Simulation summary

A thin (100)-oriented layer of Sr2ZnPAs (around 14 Å in thickness, indices relative to the ordered structure's axes) was studied in HSE12+SOC, where its EA equals 2.2 eV.

the Sc4Pt2AuAg(11-20) surface (space group R-3m) (film thickness 4.7 Å) was studied in PBEsol, where its electron work function equals 3.6 eV.

Ti2Al (space group P-62m) was studied in SG4, where its DOS within ~0.2 eV of EF equals 0.704 states/eV per atom.

Within GW (G₀W₀@r2SCAN), Sn_In in CsPbInCl6 (space group P312) (25% Sn doping) is found to have a calculated E_gap (HOMO-LUMO) of 2.326 eV.